{"compound": "BaZn2O3", "space_group": "Immm", "method": "vdW-DF-cx", "elastic Debye temperature [K]": 409.9}
{"compound": "InZn2Nb", "space_group": "#123", "system": "same cell size and shape as NbZn2Al", "method": "GGA-PBEsol", "elastic Debye temperature [K]": 446.1}
{"compound": "SiGe5", "space_group": "#11", "method": "GFN1-xTB (tight binding)", "elastic Debye temperature [K]": 321.6}
{"compound": "NiTaGe", "space_group": "#129", "method": "SevenNet-0 (machine-learned potential)", "elastic Debye temperature [K]": 238.0}